osmium tetraphosphide (OsP4) (C2221) | HSE06 | volume: 15 Å³/atom
ZrTiAs (I4/mmm) | r2SCAN+D3(BJ)-ATM | density of states within about 0.4 eV of the Fermi level: 0.557 states/eV per atom
W4Cu (I4/m) | HSE06 (remark: doubtful: the average over energy may be far from the value at the Fermi level itself, and can even change the other way) | density of states within about 0.2 eV of the Fermi level: 0.516 states/eV per atom
Zr4AgZn3 (P4/mmm) | r2SCAN+SOC | formation energy: -0.2 eV/atom
GeSi3 (P3m1), +2.4% biaxial strain in the (0001) plane | r2SCAN | volume: 22 Å³/atom
AgCuAl (P-6m2) | PBEsol | elastic constant C13: 61.40 GPa | elastic constant C33: 230.2 GPa | elastic constant C44: 29.27 GPa | Poisson's ratio (Hill average): 0.327 | longitudinal speed of sound in a polycrystal: 4.961 km/s | transverse speed of sound in a polycrystal: 2.517 km/s
CaCu2GaAl (I-4m2) | PBEsol+D3(BJ) | theoretical band gap: 0.0 eV
LiVPtZn (F-43m) | r2SCAN (remark: doubtful: the gap is so narrow that the bands may be inverted) | hole mass (harmonic mean over directions): 0.205 m_e